AbA AbA-stacked MoSe2 bilayer at 0° twist, biaxial strain of +2%, stacking sequence read from the bottom up, capital letters denote anions; r2SCAN+rVV10 (remark: not checked against measurements); E − E(AbA BcB): 77.60 meV per unit cell; interlayer distance between facing atomic planes: 3.870 Å
CHC on the Hf/N-terminated (100) surface of HfN; RPBE//rev-vdW-DF2 (remark: the same calculation in rev-vdW-DF2 missed its lab check; the program warned about an electronic state); ΔE_f [CH4(g)/H2(g) reference]: 3.54 eV
H_i defect in amorphous In-Ga-Zn oxide, cation ratio In:Ga:Zn = 10:1:1, q = -1, O–H group with O–In = 2.30, 2.31 Å and H···O = 2.35 Å to the next O; r2SCAN (remark: a learned potential made the glass; this method's wavenumbers just missed their lab check); harmonic O–H stretch wavenumber: 3600 1/cm; d(O–H): 0.975 Å; net atomic charge of H from Bader analysis: 0.57 e
P42/nmc tetragonal Hf0.5Zr0.5O2 containing 6.25% gadolinium and 6.25% tantalum on the metal sites, 0 GPa, Hf14Zr14Gd2Ta2O64 quasirandom supercell, single configuration; r2SCAN+rVV10; mean Born dynamical charge of Gd: 4.07 e; mean Born dynamical charge of Hf: 5.32 e; mean Born dynamical charge of Zr: 5.42 e; mean Born dynamical charge of Ta: 6.12 e; mean Born dynamical charge of O: -2.67 e
NaTaO3 with the perovskite structure, film orientation (001), biaxial strain -1%, space group Pnma (No. 62); r2SCAN+rVV10 (remark: not checked against measurements); CN_eff(Ta): 6; maximum displacement d_max of Ta from its ideal site: 0.00 Å; maximum displacement d_max of O from its ideal site: 0.47 Å
the gas-phase reaction Mo(NtBu)2(NMe2)2 + H2O → Mo(NtBu)2(NMe2)(OH) + HNMe2; ωB97M-V//PBE0-D3(BJ) (remark: not checked against measurements); ΔrH(298 K): -18.5 kJ/mol; free energy change ΔG for the reaction at 298 K, 1 bar: -26 kJ/mol; free energy change ΔG for the reaction at 500 K, 1 bar: -33 kJ/mol; free energy change ΔG for the reaction at 700 K, 1 bar: -40 kJ/mol
a free-standing (100) film of 5 cation layers cut from monoclinic (P21/c) HfO2, bare; one-shot HSE06 on r2SCAN+rVV10 orbitals and geometries (remark: not checked against measurements; the k-mesh can miss a band edge); EA (bulk band edge, higher-vacuum-level surface): 2.92 eV; χ (bulk CBM, lower-E_vac side): 2.67 eV
*CH3CH(CH3)CHC(CH3)CH3 → *CH3C(CH3)CHC(CH3)CH3 + *H over Ru(0001); RPBE//rev-vdW-DF2 (remark: the reactant is unbound in this method, so this means little); activation barrier relative to the adsorbed reactant: 0.34 eV
substrate-free ZrO2 film 6 cation layers thick, cut parallel to the (101) plane of the tetragonal P42/nmc crystal, indexing cell: 3.6 × 3.6 × 5.2 Å, adsorbates: none; r2SCAN+rVV10 (remark: not checked against measurements); distance between cation planes 1 and 2, counting inward from the surface (average of top and bottom faces): 2.906 Å; distance between cation planes 2 and 3, counting inward from the surface (average of top and bottom faces): 2.950 Å; distance between cation planes 3 and 4, counting inward from the surface (average of top and bottom faces): 2.951 Å
4H-SiC(11-20) with H on all other sites, reaction SiH2(g) → SiH2* (addition to dangling bonds; one Si atom bonds to the bare site) at a bare Si atom, next to an H-covered C atom, in-plane cell area 1.07 nm²; ωB97M-V//r2SCAN+rVV10 (remark: not checked against measurements; a structure isn't fully relaxed); overall reaction energy, from the separated reactants to the product: -2.51 eV
the transition state of the gas-phase protolysis NiCl2 + HCOOH → Ni(HCOO)Cl + HCl, triplet path; ωB97X-D3(BJ); r(Ni–Cl) for the bond being broken: 2.35 Å; Mayer bond order of the scissile nickel–chlorine bond: 0.52; r(H–O) for the bond being broken: 1.39 Å; Mayer bond order of the scissile hydrogen–oxygen bond: 0.24; incipient Ni–O bond distance: 1.99 Å; Mayer bond order of the developing nickel–oxygen bond: 0.69
wurtzite GaN with Sr on 12.5% of the cation sites and Sn on 12.5% of the cation sites, stress-free, one quasi-random Ga36Sr6Sn6N48 cell, single domain; r2SCAN (remark: not checked against measurements; the gap is narrow, which makes responses unsure); e33: 0.71 C m⁻²; e31: -0.39 C m⁻²; e15: -0.29 C m⁻²; effective e31 of a clamped film: -0.63 C m⁻²
polar orthorhombic (Pca21) HfO2 with Al on 18.8% of the cation sites and compensating vacancies on 4.69% of the O sites, stress-free, one quasi-random Hf26Al6O61 cell, single domain, axis 1 the long one and 3 along the polarization as counted from fluorite; LDA (remark: not checked against measurements; the polar phase is strongly distorted); elastic stiffness coefficient c44 (Voigt notation): 60 GPa; elastic stiffness coefficient c55 (Voigt notation): 22 GPa; elastic stiffness coefficient c66 (Voigt notation): 90 GPa
gas-phase ion-pair formation e⁻ + HiPr-amd → CH3CHNHC(CH3)NCH(CH3)2⁺ + CH3⁻ + e⁻, parent molecule: N,N'-diisopropylacetamidine; r2SCAN-D4//ωB97X-D3(BJ) (remark: not checked against measurements); reaction threshold energy from thermochemistry at 0 K: 8.88 eV
TiH(NH2) on the N/Ti-terminated (100) surface of TiN; optB88-vdW//rev-vdW-DF2 (remark: the same calculation in rev-vdW-DF2 missed its lab check); E_f relative to Ti(s) and NH3(g): -0.89 eV
aqueous cleavage of the Sn-O bond of Sn(OH)3-OZn(OH)(H2O)2 (a cluster model of an oxide of In, Ga, Zn or Sn, such as IGZO or ITO) by HF2⁻, 3 additional explicit waters, etchant concentration 1 mol/L, via initial coordination of the entering group to the metal; B3LYP-D4/C-PCM (remark: this method missed its lab check; the metal has fewer neighbors than in many solids, so may react far more easily than its film; the metal may hold too few waters; ωB97M-V's barriers on metals are below measured ones; forms with a further bridge, which can be much lower, were left out); free energy difference at 25 °C between the two points that fix the ωB97M-V barrier (upper minus lower): 62.3 kJ/mol